Computed values

Compound & Symmetry & Method & Computed Eg (direct) [eV] \\
\hline
ScAlSe2O6F2 & Pm & DFT-r2SCAN & 4.203 \\
GeSi3O8 & Pmmm & DFT-HSE06 & 6.167 \\